{"formula": "thionyl dichloride (SOCl2)", "sg": "P21/c", "case": "at 1 GPa", "xc": "r²SCAN+D3(BJ)", "volume [Å³/atom]": 21.2}
{"formula": "O2 S1 Sb1 Zr4", "sg": "P-6m2", "case": "applied [0001]–[1-100] shear of +0.75%", "xc": "v2-sregTM", "density of states within about 0.2 eV of the Fermi energy [states/eV per atom]": 0.501}